Simulation summary

According to PBEsol + non-self-consistent spin-orbit coupling on rescaled r2SCAN geometries, a freestanding (100) thin film (t = 4.04 nm) of cubic Ir (No. 225) (21 ML thick) (remark: a lower magnetic state may have been missed) has a density of states at the Fermi level of 0.936 states/(eV atom).
According to rev-vdW-DF2//r2SCAN+rVV10, the etch step F2(g) → 2 F (each on 1 Si) (F2 breaking its F-F bond) on unpassivated (100) surface of silicon with p(2×2)-ordered asymmetric dimers (supercell cross-section 1.18 nm²) (remark: not checked against measurements) has an energy of the product state with respect to the non-interacting reactants of -8.90 eV.
According to RPBE ΔSCF on r2SCAN+rVV10 geometries, an F atom (bonded to Ru of the surface) of adsorbed atomic F on 0.25 ML O(hcp)/Ru(0001)-(2×2) (surface concentration Γ = 0.99 nm⁻²) (remark: not checked against measurements) has a F 1s BE shift (after adding the work function of the surface without adsorbates, reference: F attached to H in HF vapor) of -7.20 eV.
According to HSE06 ΔSCF on r2SCAN geometries, an In atom (neighbours O at 2.00, 2.05, 2.09 and 2.21 Å; nearest metal Zn at 2.96 Å; 2.36 Å from the defect) at an O vacancy (charge +2; the missing O was bonded to 3 In and 1 Zn; nearest metals In at 2.2 Å, Zn at 2.3 Å, In at 2.4 Å, In at 2.6 Å and Ga at 3.1 Å) in amorphous InGaZnO4 (remark: not checked against measurements; a learned potential made the glass; without the cell's charged background, about 0.2 eV higher per unit of positive charge) has an In 3d BE shift vs. mean In BE of the defect-free film of 0.74 eV.
At the PBEsol level, rutile TiO$_{2}$ with 1 Al_Ti and 1 H_i per 8-f.u. cell (single-domain (110) thin film coherent with SnO$_{2}$, at 0 K and constant strain, energetically preferred among sampled configurations, P1 structure, axes a ≤ b of the rutile parent cell) (remark: the same calculation in r2SCAN+rVV10 missed its lab check; the cell is polar, so this may be a frozen ferroelectric's response; r2SCAN+rVV10 missed a lab check of how strain shifts anatase's soft mode; undoped rutile TiO2 comes out much too soft) shows an out-of-plane polarization change ΔP$_{⊥}$ under a field of 1 MV/cm applied in the softer sense of 5.88 μC/cm2 and an electrostatic energy density stored at 1 MV/cm in the dielectrically softer direction along the film normal of 2.93 J/cm³.
According to PBEsol, a Nb-on-Ni substitution (NbNi) in B2 NiAl (remark: not checked against measurements) has a triply degenerate eigenvalue of the elastic dipole tensor (> 0 for dilatation of the crystal) of 12.6 eV.
At the CCSD(T)//PBE0-D3(BJ) level, the gas-phase reaction Zn(SH)2 → Zn(SH) + SH (remark: not checked against measurements) shows a bond dissociation enthalpy (BDE) at 298 K of 356.4 kJ mol⁻¹.
At the r2SCAN ΔSCF on r2SCAN+rVV10 geometries level, an O atom (in C9H17HfN2O3; bonded to 2 O) of the adsorbed product of the step O-Hf(C5H5)(NMe2)2* + O3 → O-Hf(NMe2)2(C5H5O3)* (earlier: HfCp(NMe2)3 binds at O-H and loses NMe2 as HNMe2) on α-cristobalite SiO$_{2}$(101) with 4.9 Q³ silanols/nm² (surface concentration Γ = 0.61 nm⁻²) (remark: its lab check passed, but had no case like this; the product may have lower forms) shows an initial-state component of the O 1s binding energy shift with respect to the substrate line of 2.72 eV.
According to HSE06 on r2SCAN geometries, an O atom (neighbours Ga at 1.80 Å (which has 4 O), Ga at 1.81 Å (5 O), Ga at 1.93 Å (5 O); H at 2.21 Å; 2.21 Å from the defect) at interstitial H (charge 0; as H on metal; nearest metals Ga at 1.8 Å, Ga at 2.2 Å, Ga at 2.6 Å, Ga at 2.8 Å and Ga at 3.4 Å) in amorphous form of Ga$_{2}$O$_{3}$ (remark: a learned potential made the glass; this form is never the stable one in HSE06) has a ¹⁷O isotropic hfcc of -26.8 MHz, a smallest-magnitude principal value of the ¹⁷O hyperfine tensor of -18.8 MHz, a ¹⁷O hyperfine tensor eigenvalue of second-largest magnitude of -18.9 MHz and a ¹⁷O hyperfine principal value (largest in magnitude) of -42.5 MHz.
According to r2SCAN, a Mo interstitial (Mo$_{i}$) in m-HfO$_{2}$ (most stable configuration of each charge state) (remark: the supercell may bias an open shell's anisotropy; not checked against measurements) has a minimum principal component of the elastic dipole tensor, charge state +2, Fermi level at the valence band maximum (positive for expansion) of -3.3 eV, a middle of the three eigenvalues of the elastic dipole P, charge state q = +2, Fermi level pinned at the VBM, P > 0 for expansion of 14.6 eV and a P$_{1}$ in the +2 charge state for E$_{F}$ = E$_{v}$ (elastic dipole principal values ordered P$_{1}$ ≥ P$_{2}$ ≥ P$_{3}$, positive for dilatation of the crystal) of 22.5 eV.
At the LDA level, Sn-substituted ZrO$_{2}$ (monoclinic, P21/c) with a Sn cation fraction of 25% (σ = 0, single SQS configuration, Zr$_{24}$Sn$_{8}$O$_{64}$) (remark: not checked against measurements) shows an energy relative to the polar o-phase (Pca2_1) of -25.7 meV per formula unit.
At the scalar-relativistic Hartree-Fock level, an isolated neutral Y–Xe atom pair (lowest-lying state found, measured from the free-atom dissociation limit) (remark: not checked against measurements) shows an interaction energy ΔE$_{int}$ at 1.4 Å of 72.84 eV, an interaction energy ΔE$_{int}$ at 1.5 Å of 53.07 eV, an interaction energy ΔE$_{int}$ at 1.6 Å of 38.80 eV, an interaction energy ΔE$_{int}$ at 1.8 Å of 20.81 eV, an interaction energy ΔE$_{int}$ at 2 Å of 11.26 eV and an interaction energy ΔE$_{int}$ at 2.2 Å of 6.167 eV.
According to r2SCAN-D4/SMD//B3LYP-D4, the aqueous cleavage of the Si-N bond of Si(NH2)2F-NHSiH3 (a cluster model of silicon nitride) by water (helped by H2SO4) (3 further explicit waters, etchant at 1 mol/L, its parts already together, associative path) (remark: this method missed its lab check; probably overstates the barrier, as another protonated group would leave first; ωB97M-V's Si-N barriers are far below those from measured etch rates) has a Gibbs free energy barrier at 25 °C (largest rise from the reactants or any preceding minimum) of 70.4 kJ mol⁻¹ and a log10 of the Eyring rate constant per bond (s⁻¹) at 25 °C and 1 M preassociated etchant of 0.5.
At the r2SCAN level, TiN (Fm-3m) (in tension along [211], other stresses relaxed) shows a lateral strain ε$_{lat}$ parallel to [01$\bar{1}$] at 1% axial extension of -0.2 %, a lateral strain ε$_{lat}$ parallel to [01$\bar{1}$] at 2.5% axial extension of -0.5 %, a lateral strain ε$_{lat}$ parallel to [01$\bar{1}$] at 5% axial extension of -0.9 %, a lateral strain ε$_{lat}$ parallel to [01$\bar{1}$] at 7.5% axial extension of -1.2 %, a lateral strain ε$_{lat}$ parallel to [01$\bar{1}$] at 10% axial extension of -1.7 % and a lateral strain ε$_{lat}$ parallel to [01$\bar{1}$] at 12.5% axial extension of -2.1 %.
At the scalar-relativistic ωB97M-V level, an isolated neutral Al–Ga atom pair (lowest state found, head-on (180° c.m. scattering), c.m. energies) (remark: not checked against measurements) shows a distance of closest approach r$_{0}$ at E = 1 eV of 1.868 Å, a distance of closest approach r$_{0}$ at E = 3 eV of 1.723 Å, a distance of closest approach r$_{0}$ at E = 10 eV of 1.473 Å, a distance of closest approach r$_{0}$ at E = 30 eV of 1.188 Å, a distance of closest approach r$_{0}$ at E = 100 eV of 0.899 Å and a distance of closest approach r$_{0}$ at E = 300 eV of 0.685 Å.
According to r2SCAN, an O atom (bonded to 3 In and 1 Ga; 2.68 Å from the defect) at interstitial H (charge -1; as H on metal; nearest metals Ga at 1.8 Å, In at 2.0 Å, In at 2.7 Å, In at 3.0 Å and Ga at 3.0 Å) in amorphous mixed oxide of indium, gallium and zinc in the atomic proportions 2:2:1 (remark: such values missed their lab check; a learned potential made the glass; usually not the lowest form at this charge) has a ¹⁷O quadrupolar coupling constant C_Q of 3.38 MHz and an electric field gradient asymmetry parameter of 0.87.